Simulation summary

With r2SCAN, we obtain for Li12Sr4La (P-6m2) a density of 1.82 g/cm³, an energy above competing phases of 67 meV/atom, a cohesive energy of 1.71 eV/atom and a states at Fermi level of 0.74 per eV per atom.

With r2SCAN, we obtain for BaSrThO4 (Cmc21, No. 36) a calculated band gap of 3.35 eV.

Calculations on K2AlF5 (potassium pentafluoroaluminate) (P4/mmm, No. 123) with r2SCAN0 yield a magnetic moment of 0.00 μB/atom.

Calculations on Sr2NiIrO6 (R-3, No. 148) with r2SCAN yield a density of 7.19 g/cm³, an energy above competing phases of -42 meV/atom and a cohesive energy of 5.17 eV/atom.

Calculations on ordered Rb0.2Li0.8Br (Cc, No. 9) with r2SCAN+rVV10 yield a density of 3.06 g/cm³, an energy above competing phases of 55 meV/atom and a cohesive energy of 3.21 eV/atom.

Calculations on Cs3TaSe5 (P63/m, No. 176) with r2SCAN+rVV10 yield a volume of 33.8 Å³/atom.

With PBE, we obtain for ordered Ba0.5Sr0.5O3 (Pm-3, No. 200) a formation energy of -1.40 eV/atom.

With r2SCAN, we obtain for Cr2UO6 (P-31m, No. 162) a magnetisation μ0M in r2SCAN of 0.00 T.

With r2SCAN+rVV10, we obtain for NaAgO (I4/mmm) a bulk modulus of 53 GPa.

With a learned potential, which relaxed it where DFT didn't, we obtain for TiTaN3 (Cmcm, No. 63) a volume, as a learned potential alone relaxes it of 10.19 Å³ per atom, a formation energy, as a learned potential alone relaxes it of -1.106 eV per atom and an energy above rivals, as a learned potential alone relaxes it of 184 meV per atom.

Calculations on BeP2O6 (P21/c) with DD-r2SCANH yield a calculated band gap of 10.89 eV.

Calculations on Cs3Hg13 (Fm-3m, No. 225) with r2SCAN yield a formation energy of -0.14 eV/atom.

With r2SCAN+U, we obtain for TlCrF3 (I4/mcm, No. 140) a volume of 15.4 Å³/atom.

With r2SCAN, we obtain for VMnBe4 (F-43m, No. 216) a magnetic moment of 0.00 μB/atom.

Calculations on GaWCl8 (Cmcm, No. 63) with r2SCAN+U+rVV10 yield a volume of 26.3 Å³/atom.

With r2SCAN+U, we obtain for SrFeO(BO3) (P-6, No. 174) a magnetic moment of 0.00 μB/atom.